Crystal & Symmetry & System & Functional & Remark & Result \\
\hline
zircon-type HfSiO$_4$ & - & phosphorus incorporated on the silicon sublattice adjacent to nitrogen incorporated on the oxygen sublattice, charge -1, spin 1/2, about C1 symmetry, nucleus: O with 1 Si at 1.61 Å and 2 Hf at 2.17 to 2.18 Å, 2.17 Å from the atom with the most spin & r2SCAN on HSE06 geometries & this charge is never the stable one; the sign means little, as η is near 1 & e²qQ/h for ¹⁷O 2.50 MHz \\
anatase TiO$_2$ & - & yttrium incorporated on the titanium sublattice adjacent to aluminum incorporated on the titanium sublattice, charge -1, spin 1/2, about Cs symmetry, nucleus: O with 1 Al at 2.03 Å, 1 Ti at 2.16 Å and 1 Y at 2.34 Å, with the most spin & r2SCAN on HSE06 geometries & this charge is never the stable one & e²qQ/h for ¹⁷O -14.0 MHz; Voronoi atomic spin population ρ 0.847 electrons \\
C-type Y$_2$O$_3$ & - & hafnium incorporated on the yttrium sublattice adjacent to germanium incorporated on the yttrium sublattice, charge -1, spin 1/2, on the Y site with 6 O at a mean 2.28 Å and the Y site with 6 O at a mean 2.28 Å, about C1 symmetry, nucleus: O with 1 Hf at 2.05 Å and 2 Y at 2.26 to 2.27 Å, 3.18 Å from the atom with the most spin & PBEsol on HSE06 geometries & the sign means little, as η is near 1 & e²qQ/h for ¹⁷O 0.84 MHz \\
α-Al2O3 & R-3c & Mg on Al's site next to N on O's site, charge -1, spin 1/2, about C1 symmetry, nucleus: O with 4 Al at 1.85 to 1.97 Å, 2.66 Å from the atom with the most spin & r2SCAN on HSE06 geometries & - & e²qQ/h for ¹⁷O 2.20 MHz; Voronoi atomic spin population ρ 0.029 electrons \\
zircon (ZrSiO$_4$) & - & oxygen divacancy, charge -3, spin 1/2, about C1 symmetry, nucleus: O with 1 Si at 1.71 Å and 2 Zr at 2.12 to 2.20 Å, 3.9 Å from the atom with the most spin & r2SCAN on HSE06 geometries & - & e²qQ/h for ¹⁷O -2.99 MHz; Voronoi atomic spin population ρ -0.005 electrons \\
monoclinic ZrO2 & P21/c & Mn on Zr's site, charge +1, spin 2, about C1 symmetry, nucleus: O with 1 Mn at 2.05 Å and 2 Zr at 2.36 to 2.37 Å, 2.05 Å from the atom with the most spin & r2SCAN on HSE06 geometries & - & e²qQ/h for ¹⁷O -11.6 MHz; Voronoi atomic spin population ρ 0.772 electrons \\
monoclinic HfO$_2$ & No. 14 & zirconium incorporated on the hafnium sublattice adjacent to scandium incorporated on the hafnium sublattice, charge 0, spin 1/2, about C1 symmetry, nucleus: O with 3 Hf at 2.04 to 2.18 Å, 2.71 Å from the atom with the most spin & hybrid DFT (HSE06) & the sign means little, as η is near 1 & e²qQ/h for ¹⁷O -1.43 MHz; electric field gradient asymmetry parameter 0.98 \\
HfZrO4 & Pc & La on Zr's site next to Ta on Hf's site, polar orthorhombic phase, Hf and Zr in alternate (001) planes, charge -1, spin 1/2, about C1 symmetry, nucleus: O with 1 Ta at 2.14 Å, 2 Zr at 2.14 to 2.29 Å and 1 Hf at 2.20 Å, 2.14 Å from the atom with the most spin & r2SCAN on HSE06 geometries & the sign means little, as η is near 1 & e²qQ/h for ¹⁷O -1.01 MHz \\
tetragonal SrTiO$_3$ & - & technetium incorporated on the titanium sublattice, charge 0, spin 3/2, about C1 symmetry, nucleus: O with 1 Tc at 1.97 Å, 1 Ti at 1.99 Å and 3 Sr at 2.65 to 2.77 Å, 1.97 Å from the atom with the most spin & r2SCAN on HSE06 geometries & some of the distortion may be the host's own & e²qQ/h for ¹⁷O -2.84 MHz; Voronoi atomic spin population ρ 0.115 electrons \\
A-type La$_2$O$_3$ & - & cobalt incorporated on the lanthanum sublattice, charge -1, spin 3/2, about C3v symmetry, nucleus: O with 1 Co at 2.00 Å and 3 La at 2.43 to 2.49 Å, 2.0 Å from the atom with the most spin, mean of 3 alike & r2SCAN on HSE06 geometries & - & e²qQ/h for ¹⁷O -2.29 MHz; Voronoi atomic spin population ρ 0.084 electrons \\
rutile SnO$_2$ & No. 136 & rhodium incorporated on the tin sublattice, charge 0, spin 1/2, about D2h symmetry, nucleus: O with 1 Rh at 2.01 Å and 2 Sn at 2.06 to 2.07 Å, 2.01 Å from the atom with the most spin, mean of 4 alike & r2SCAN on HSE06 geometries & - & e²qQ/h for ¹⁷O 7.15 MHz; Voronoi atomic spin population ρ 0.030 electrons \\
β-Ga2O3 & C2/m & Fe on Ga's site next to Hf on Ga's site, charge +1, spin 5/2, on the Ga site with 6 O at a mean 2.00 Å and the Ga site with 6 O at a mean 2.00 Å, about C1 symmetry, nucleus: O with 2 Ga at 1.84 to 1.95 Å and 1 Fe at 1.92 Å, 1.92 Å from the atom with the most spin & r2SCAN on HSE06 geometries & - & e²qQ/h for ¹⁷O 3.90 MHz; Voronoi atomic spin population ρ 0.180 electrons \\
alpha-quartz GeO$_2$ & - & yttrium incorporated on the germanium sublattice adjacent to nitrogen incorporated on the oxygen sublattice, charge 0, spin 1, about C1 symmetry, nucleus: O with 1 Ge at 1.70 Å and 1 Y at 2.08 Å, 2.91 Å from the atom with the most spin & r2SCAN on HSE06 geometries & - & e²qQ/h for ¹⁷O -5.84 MHz; Voronoi atomic spin population ρ 0.028 electrons \\